First-principles data

[B3LYP-D4/C-PCM] the first transition state in the aqueous cleavage of the Ga-As bond of Ga(OH)2(H2O)-AsH2 (a cluster model of GaAs) by H3PO4, 3 further explicit waters, etchant at 1 mol/L, a path on which the metal first binds the new group; at this point: Ga-O forms: d(Ga–As) for the bond to the leaving group = 2.411 Å, modulus of the imaginary frequency ωi = 60 cm^-1, interatomic distance r(Ga-O) for the developing bond = 2.820 Å, angle between the forming bond and the leaving-group bond = 85 deg
[rev-vdW-DF2] (001) face of silicon (2×1 structure, rest of the surface covered with H), band of the twist of SiH2 bonded to C and Cl (one mode per cell) at the reacting site after the step SiH2Cl2(g) → SiH2Cl* + Cl* (at the two atoms of one dimer (bare Si and bare C)), simulation cell of 2.4 nm² (remark: the product may have lower forms): harmonic vibrational wavenumber ν̃ = 734 cm^-1
[ωB97M-V/SMD//B3LYP-D4] Ta–O bond cleavage in TaO(OH)2-OTaO(OH)2 (a cluster model of Ta2O5) by H3PO4 in aqueous solution, 3 additional explicit waters, etchant concentration 1 mol/L, via initial coordination of the entering group to the metal (remark: this method missed its lab check; the metal has fewer neighbors than in many solids, so may react far more easily than its film; the metal may hold too few waters; ωB97M-V's barriers on metals are below measured ones; forms with a further bridge, which can be much lower, were left out): Gibbs free energy barrier at 25 °C (largest rise from the reactants or any preceding minimum, including off-path minima) = 56.7 kJ/mol, log10 of the per-bond transition state theory rate in s⁻¹ at 25 °C in 1 M etchant = 2.9
[DFT (LDA)] germanium-doped ZrO2 in the polar Pca2_1 phase, Ge on 6.25% of cation sites, (001) epitaxial film, biaxial strain of 0%, alloy modelled by one Zr30Ge2O64 SQS, spatially uniform switching where the spacer layers turn polar and the polar layers turn into spacers (remark: not checked against measurements): transition-state energy for polarization switching, relative to the initial polar state = 16.4 meV per formula unit, energy offset of the reversed-polarization state from the starting state, without dopant migration = 0.0 meV per formula unit, spontaneous polarization Ps (half the switched charge along c) = 47.2 μC cm⁻²
[r2SCAN+rVV10] amorphous Si4O5N2, one H2 molecule, at one cell's bottleneck, in a ring of 7 Si, 1 N and 6 O atoms, centred 1.79 Å from the nearest atom of the undisturbed glass, closest contact H to O 2.20 Å (remark: a learned potential made the glass): hop distance over the barrier = 7.2 Å, greatest start-to-end displacement of an atom of the glass matrix in the activated hop = 0.1 Å, single-hop migration barrier from the shallower site (coarser settings) = 0.84 eV, migration energy Em for that individual jump from its deeper side, computed with coarser settings = 0.97 eV
[ωB97M-V//PBE0-D3(BJ)] gas-phase reaction PH2(OtBu) → PH + tBuOH (remark: not checked against measurements; the products need a change of spin): ΔH^‡(298 K), single step = 258.6 kJ/mol, ΔG‡ (298 K, 1 bar), one step = 257 kJ/mol, ΔG‡ (500 K, 1 bar), one step = 255 kJ/mol, ΔG‡ (700 K, 1 bar), one step = 253 kJ/mol
[RPBE-D3//r2SCAN+rVV10] acetic acid adsorbed on amorphous SiO2 with 4.1 Si-CH3 per nm², coverage 0.69 per nm², reacted: C3H7O2 (with CH3 from the surface, on Si) (remark: not checked against measurements; one small patch, and a learned potential made the glass; other products may be lower): reactive chemisorption energy, gas-phase reference (negative = exothermic) = -0.72 eV
[HSE06 on r2SCAN+rVV10 geometries] a 5-layer stack of MoS2 in AbA BcB CaC AcA CbC stacking, sites lettered from the bottom, anions in capitals (remark: not checked against measurements): E_VBM(Γ) − E_vac (top side) = -5.821 eV, VBM weight on layer 1 from the bottom = 3 %, VBM weight on layer 2 from the bottom = 18 %, VBM weight on layer 3 from the bottom = 36 %, VBM weight on layer 4 from the bottom = 33 %, VBM weight on layer 5 from the bottom = 10 %
[DFT-r2SCAN] a-InGaZnO (In:Ga:Zn = 1:1:2), 18 In atoms, pristine, quenched model 2 (remark: not checked against measurements; a learned potential made the glass): σ of the initial-state In 1s CLS over atoms = 0.27 eV, lowest initial-state In 1s BE shift relative to the site average = -0.38 eV, highest initial-state In 1s core-level shift (CLS) with respect to the atoms' mean binding energy = 0.48 eV
[RPBE//rev-vdW-DF2] the reaction AlCl* + H* → Al* + HCl* on Mo(110) (remark: a lower path, on which other bonds change too, may exist; a much lower path may exist): activation energy Ea (reference: reactants adsorbed separately) = 3.52 eV
[ωB97X-D3(BJ)] gaseous AlMe(NEt2)⁻, singlet, anion of: (diethylamido)(methyl)aluminium: Hirshfeld charge on Al = -0.17 e, Hirshfeld charge on the CH₃ ligand = -0.38 e, total Hirshfeld charge of the N(C2H5)2 fragment = -0.45 e
[DFT-r2SCAN] ceria (cerium dioxide), lanthanum-for-cerium substitution (LaCe): number of unpaired electrons in the 0 charge state = 1, number of unpaired electrons in the -1 charge state = 0.0